- 4H-ZnS, -0.5% biaxial strain in the (11-20) plane: v2-sregTM median optical transition energy 6.380 eV
- AgNi2VS4 (space group P-42m, No. 111), -1% biaxial strain in the (001) plane: GGA-PBEsol total magnetic moment per atom 0.20 μ_B/atom
- Ta2MoCo8Ni (space group P3m1, No. 156): r²SCAN cell parameter a 4.674 Å, lattice parameter c 7.793 Å, density 11.13 g/cm³, mean nearest-neighbor separation 2.445 Å
- MgSiO3 (space group P21/c, No. 14), +3% biaxial strain in the (100) plane: GGA-PBEsol average electron effective mass 0.42 mₑ